Simulation summary

1. COH(ads) → OH(ads) + C(ads) on Al-terminated NiAl(100): optB88-vdW//rev-vdW-DF2 (remark: the same calculation in rev-vdW-DF2 missed its lab check; the saddle has no imaginary mode on a rigid slab) activation energy from the adsorbed reactant 0.34 eV
2. amorphous indium-zinc oxide (1:5 In:Zn), O atom (bonded to 4 Zn; 3.11 Å from the defect) at interstitial H (charge -1; as a hydroxyl; nearest metals Zn at 2.5 Å, Zn at 2.5 Å, Zn at 2.6 Å, Zn at 2.7 Å and In at 2.9 Å): HSE06 on r2SCAN geometries (remark: such values missed their lab check; a learned potential made the glass; it may ionize in a larger cell; metals trap two of the electrons, and in HSE06 such forms are almost never as stable as charge +1; includes a lasting rearrangement of the glass) ¹⁷O C_Q 2.92 MHz